Formula; System; Theory; Remark; Mean travel of the anions relative to the cations [Å]; Effective charge of an anion over its travel [e]
polar orthorhombic (Pca21) Hf0.5Zr0.5O2 with Ba on 3.12% of the cation sites and compensating vacancies on 1.56% of the O sites; (001) film at -3% biaxial strain, one quasi-random Zr16Hf15BaO63 cell, uniform polarization reversal with oxygen crossing the cation planes, through Pbcm; r2SCAN+rVV10; -; 0.646; -1.95
polar orthorhombic (Pca21) HfO2 with Y on 6.25% of the cation sites and compensating vacancies on 1.56% of the O sites; (001) film at +1% biaxial strain, one quasi-random Hf30Y2O63 cell, uniform polarization reversal through the tetragonal structure; r2SCAN+rVV10; the tetragonal structure is no minimum here, so the path may pass by others; 0.519; -1.91